Simulation summary

| Crystal | Space group | System | Method | Remark | D(E) averaged from about 0.2 eV below to about 0.2 eV above E_F [states/eV per atom] | Spin polarisation near the Fermi level [%] | Largest atomic spin magnetic moment [μ_B] |
|---|---|---|---|---|---|---|---|
| MnIr4 (001) surface | I4/m | 5.7 Å slab | HSE06 hybrid DFT | not the ground state | 0.705 | 11.71 | 4.444 |